We ran r2SCAN+SOC on p-type carriers in Al2Ge2O7 (P21/c) and found that its highest power factor over relaxation time (300 K) is 29 ×10¹⁰ W/(m K² s), its highest power factor over relaxation time (600 K) is 42 ×10¹⁰ W/(m K² s) and its highest power factor over relaxation time (900 K) is 44 ×10¹⁰ W/(m K² s).

We ran HSE06+SOC on n-type carriers in CuSe2Cl (P21/c) and found that its highest power factor over relaxation time (300 K) is 4.4 ×10¹⁰ W/(m K² s), its highest power factor over relaxation time (600 K) is 12 ×10¹⁰ W/(m K² s) and its highest power factor over relaxation time (900 K) is 20 ×10¹⁰ W/(m K² s).

We ran r2SCAN+SOC on p-type carriers in Fe2P-type Pt2Ge (remark: The undoped crystal's own electrons and holes change the coefficient by 10 μV/K or more up to 10²¹ per cm³ at 300 K, up to 10²¹ at 600 K and up to 10²¹ at 900 K, and the second set's often at heavier doping and lower temperature too. Those values hang on the overlap, and on giving electrons and holes the same relaxation time. HSE06 gives these bands no gap) and found that its highest power factor over relaxation time (300 K) is 0.28 ×10¹⁰ W/(m K² s), its highest power factor over relaxation time (600 K) is 1.1 ×10¹⁰ W/(m K² s) and its highest power factor over relaxation time (900 K) is 2.2 ×10¹⁰ W/(m K² s).

When holes in Li4Sr3Ge2N6 (C2/m) is calculated with r2SCAN+SOC, the highest power factor over relaxation time (300 K) is 13 ×10¹⁰ W/(m K² s), the highest power factor over relaxation time (600 K) is 27 ×10¹⁰ W/(m K² s) and the highest power factor over relaxation time (900 K) is 39 ×10¹⁰ W/(m K² s).